DFT results

r2SCAN+SOC gives Al4As3Ga4N5 (space group Cm) a DOS near EF (about ±0.4 eV) of 0.051 states/eV per atom.
r2SCAN+SOC gives the (110) surface of TcV (space group Pm-3m) (10.6 Å thick layer) a DOS near EF (about ±0.2 eV) of 0.655 states/eV per atom.